DFT results

* Zr3TiCo4Sb4 (space group P-43m): PET-OMat-S (machine-learned potential) atomic volume 18.5 Å³ per atom
* hafnium tritelluride (HfTe₃) (space group P2₁/m, #11), atomically thin sheet, 1 layer: PBE+D3(BJ) near-Fermi-level density of states (DOS, window half-width ≈ 0.2 eV) 0.336 states/eV per atom